Simulation summary

HSE06//r²SCAN+rVV10 gives S/Ge(100), coverage 12.5 S nm⁻², adsorbed on the clean p(2×2) buckled-dimer reconstruction (surface unit cell of 1.28 nm²) (remark: a rebuilt layer, which a real surface needn't reach; r2SCAN+rVV10 missed its lab check on level shifts) a vacuum potential energy step change from the unmodified surface, relative to the deep-slab potential of 1.23 eV.
r²SCAN+rVV10 gives GaN(0001) with 75% of the surface Ga atoms terminated by OH and 25% by H<sub>2</sub>O, after adsorption of 3.8 HCl/nm² (surface unit cell of 1.05 nm²) (remark: a rebuilt layer, which a real surface needn't reach; the polar slab has an unscreened field; the starting surface has a lower form) a vacuum potential energy step change from the unmodified surface, relative to the deep-slab potential of 0.32 eV.
RPBE//r²SCAN+rVV10 predicts that the initially clean α-Al<sub>2</sub>O<sub>3</sub>(1-102) surface after adsorption of 8.2 HF molecules per nm² (surface unit cell of 1.22 nm²) has a vacuum potential energy step change from the unmodified surface, relative to the deep-slab potential of 2.48 eV.
HSE06//r²SCAN+rVV10 gives rearranged bare monoclinic ZrO<sub>2</sub>(001) after adsorption of 0.9 HBr/nm² (surface unit cell of 1.07 nm²) a vacuum potential energy step change from the unmodified surface, relative to the deep-slab potential of -0.24 eV.
RPBE//r²SCAN+rVV10 predicts that β-Si<sub>3</sub>N<sub>4</sub>(0001) bearing 6.0 OH and 6.0 NH per nm², following the adsorption of 1.3 HF per nm² (surface unit cell of 1.50 nm²) (remark: a rebuilt layer, which a real surface needn't reach; the starting surface has a lower form) has a vacuum potential energy step change from the unmodified surface, relative to the deep-slab potential of -1.07 eV.
rev-vdW-DF2//r²SCAN+rVV10 predicts that initially bare α-MoO3(010), after adsorbing 3.1 HCl per nm² (1.29 nm² cell) (remark: a rebuilt layer, which a real surface needn't reach; the slab may be too thin) has a vacuum potential energy step change from the unmodified surface, relative to the deep-slab potential of -1.08 eV.
r²SCAN+rVV10 predicts that Cl adsorbed on clean diamond C(100)-2×1 with unbuckled dimers, 7.9 atoms/nm² (surface unit cell of 1.01 nm²) (remark: r2SCAN+rVV10's magnetism here may be an artefact; this method missed its lab check on level shifts) has a vacuum potential energy step change from the unmodified surface, relative to the deep-slab potential of 0.18 eV.
rev-vdW-DF2//r²SCAN+rVV10 predicts that MgO(111) pre-hydroxylated to 13.1 bridging OH per nm², with 6.6 HCl per nm² subsequently adsorbed (surface unit cell of 0.92 nm²) (remark: a rebuilt layer, which a real surface needn't reach) has a vacuum potential energy step change from the unmodified surface, relative to the deep-slab potential of 3.77 eV.